DFT results

CN4Zr2 [#164] was studied in DFT (PBEsol), where its theoretical Eg^dir equals 2.235 eV. Within DFT (PBEsol), GaIrMg [#107] is found to have an electronic density of states near the Fermi level (within about 0.2 eV) of 0.405 states/eV per atom and a mean carrier speed at the Fermi energy of 3.402 10⁵ m/s. Within HISS, GeIn2O [#122] is found to have an electronic density of states near the Fermi level (within about 0.2 eV) of 0.060 states/eV per atom. Li2HgSiS3Se [Cm] was studied in evGW0@PBEsol, where its theoretical E_gap equals 2.92 eV.